DFT results

the aqueous cleavage of the Si-O bond of Si(OH)F2-OSiH3 (a cluster model of SiO2) by water, 1 further explicit water, in pure water, associative path
functional: PBE0-D3(BJ)/SMD//B3LYP-D4
remark: this method missed its lab check; the change with temperature is unreliable
log10 of the per-bond transition state theory rate in s⁻¹ at 80 °C in pure H2O: 1.7
log10 of the per-bond transition state theory rate in s⁻¹ at 160 °C in pure H2O: 2.4